1. K3FeAs2O6 [P-3m1]: r2SCAN+U energy separation to the next valence band of the same spin 0.42 eV
2. monoclinic K3Sr2IrO6 [C2/m]: DFT (r2SCAN) energy separation to the next valence band of the same spin 0.30 eV
3. tetragonal BaTcO4 [I41/a]: DFT (r2SCAN) energy separation to the next valence band of the same spin 2.97 eV
4. triclinic C13H9CuN3O3S2 [P-1]: r2SCAN+rVV10 energy separation to the next valence band of the same spin 0.23 eV, energy distance to the opposite-spin VBM 0.04 eV